formula, symmetry, theory, remark, alloy formation enthalpy from the P63 parent compounds Tl3PO4 and Tl3AsO4 [meV/atom]
Tl6AsPO8, P3, LDA, doubtful: it includes the strain energy of another functional's geometry, -0.062